Compound, Symmetry, System, Method, Remark, Result
ZnO, -, "complex formed by substitutional Ga on the Zn site and substitutional N on the O site, charge 0, atom: Ga with 1 N at 1.84 Å and 3 O at 1.90 to 1.91 Å, part of the defect", r2SCAN, -, Bader charge of Ga (ground state) 1.76 e
wurtzite GaN, P63mc, "vacancy of N, charge +1", r2SCAN, the vacancy's electrons may be shared out unevenly, Bader charge of Ga (mean over 3 atoms 1.9 Å from the defect's centre) 1.25 e; Bader charge of Ga (one atom 2.0 Å from the defect's centre) 1.31 e; Bader charge of N (mean over 12 atoms 3.2 Å from the defect's centre) -1.60 e
GaAs, -, "complex formed by an As vacancy defect and a Ga vacancy defect, charge 0, atom: Ga with 3 As at 2.39 to 2.40 Å, 3.0 Å from the defect", r2SCAN, -, Bader charge of Ga (ground state) 0.62 e; change in the Bader charge of Ga (from the perfect crystal) -0.05 e
"isolated Ga atom on substrate-free 1H-WSe2 single layer with a through-thickness Se divacancy, one Se atom missing from each face at the same lateral site", -, at its final position after adsorption, r2SCAN+rVV10, -, Bader charge of Ga 0.35 e; Hirshfeld moment of Ga 0.05 μB; net spin moment 1 μB; shortest Ga-W distance 3.05 Å
Ag, "Fm-3m, no. 225", Ga substituting for Ag at an intrinsic stacking fault (ISF) on (111), r2SCAN (VASP), -, Bader charge of Ga (on the site nearest the fault plane) 0.3 e; shortest Ga-Ag distance (on the site nearest the fault plane) 2.886 Å; displacement of Ga off its site (on the site nearest the fault plane) 0.00 Å; Bader charge of Ga (far from the fault) 0.3 e; shortest Ga-Ag distance (far from the fault) 2.888 Å; displacement of Ga off its site (far from the fault) 0.00 Å
Nb, "Im-3m, no. 229", "gallium on a niobium site at a coherent twin boundary (CTB) on (112), after in-plane rigid-body translation from the ideal configuration", r2SCAN, -, Bader charge of Ga (on the site nearest the fault plane) -0.84 e; distance from Ga to its nearest atom (on the site nearest the fault plane) 2.819 Å; Bader charge of Ga (far from the fault) -0.86 e; distance from Ga to its nearest atom (far from the fault) 2.862 Å; relaxation volume (far from the fault) -3.3 Å³
bixbyite In2O3, "Ia-3, no. 206", "complex formed by substitutional Ga on the In site and a F interstitial, charge -1, on the In site with 6 O at 2.18 Å, atom: Ga with 6 O at 1.92 to 2.08 Å, part of the defect", r2SCAN, -, Bader charge of Ga (ground state) 1.96 e
monoclinic Ga2O3, -, "O vacancy defect, O site (3 × Ga, 1.84–1.94 Å), q = 0", r2SCAN, the vacancy's electrons may be shared out unevenly, Bader charge of Ga (one atom 3.4 Å from the defect's centre) 1.91 e
amorphous InGaZnO4 with 6.9 OH per nm², -, "surface Ga atom (bonded to 3 O, and to F of the adsorbate; 1.3 Å below the adsorbate-free surface's top heavy atom) beside reacted F2 (split into F (on Ga and Zn) and F (on Ga)), coverage 0.86 per nm²", r2SCAN on r2SCAN+rVV10 geometries, "one small patch, and a learned potential made the glass; the surface is metastable, as it has a lower form; other products may be lower", "Bader charge of Ga (ground state) 1.96 e; Bader charge of Ga (with the core hole, counting its charge) 2.36 e"
CuAl2, "I4/mcm, no. 140", "Ga diffusion via vacancies, replacing aluminum, with an aluminum-site vacancy as its partner", r2SCAN, -, Bader charge of Ga (at the transition state) 0.04 e; magnetic moment of Ga (at the transition state) 0.0 μB; relaxation volume (at the transition state) 0.0 Å³; shortest Ga-Cu distance (at the transition state) 2.55 Å; shortest Ga-Al distance (at the transition state) 2.89 Å
"hydroxylated α-Al2O3(0001), with 15.3 bridging OH per nm²", -, "Ga atom (bonded to 3 Cl, and to O of the surface) of intact adsorbed GaCl3, coverage 0.73 per nm²", r2SCAN on r2SCAN+rVV10 geometries, -, "Bader charge of Ga (ground state) 1.68 e; Bader charge of Ga (with the core hole, counting its charge) 1.99 e; adsorbate's gain of Bader electrons with the core hole (which overstates the charge transfer) 0.19"
zinc-blende GaP, F-43m, "N on P's site, charge 0, atom: Ga with 1 N at 2.05 Å and 3 P at 2.40 Å, 2.1 Å from the defect", r2SCAN, -, Bader charge of Ga (ground state) 0.97 e; change in the Bader charge of Ga (from the perfect crystal) 0.17 e
CuAu-type InGaAs2, -, "In-on-As antisite defect, In and Ga in alternate (001) planes (the real alloy is mostly random), charge 0, atom: Ga with 3 As at 2.46 to 2.48 Å and 1 In at 2.53 Å, 2.5 Å from the defect", r2SCAN, -, Bader charge of Ga (ground state) 0.45 e; change in the Bader charge of Ga (from the perfect crystal) -0.23 e
OH-terminated amorphous SiO2 (4.1 OH nm⁻²), -, "Ga atom (in C2H5Ga; bonded to C, and to 2 O of the surface) of the adsorbed product of the step O-H* + O-GaEt2* → (O)2GaEt* + C2H6 (earlier: GaEt3 binds at O-H and loses Et as C2H6), at a coverage of 0.69/nm²", r2SCAN on r2SCAN+rVV10 geometries, "one small patch, and a learned potential made the glass; the surface is metastable, as it has a lower form; the product may have lower forms", "Bader charge of Ga (ground state) 1.59 e; Bader charge of Ga (with the core hole, counting its charge) 1.94 e; adsorbate's gain of Bader electrons with the core hole (which overstates the charge transfer) 0.35"
"OH- and H-passivated Si(100)-2×1 (one of each per dimer, OH lining one side of the row and H the other)", -, "Ga atom (bonded to 3 C, and to O of the surface) of intact adsorbed GaMe3, at a coverage of 0.85/nm²", r2SCAN on r2SCAN+rVV10 geometries, -, "Bader charge of Ga (ground state) 1.33 e; Bader charge of Ga (with the core hole, counting its charge) 1.61 e; adsorbate's gain of Bader electrons with the core hole (which overstates the charge transfer) 0.13"
an extra Ga atom in amorphous Si3N4, -, "charge +1, mean over cells", r2SCAN, a learned potential made the glass; the guest binds to a flaw of the glass in some cells, Bader charge of Ga (at the start of migration) 1.05 e; net spin moment (at the start of migration) 0 μB; distance from Ga to its nearest atom (at the start of migration) 1.99 Å; strain energy of the glass (at the start of migration) 2.29 eV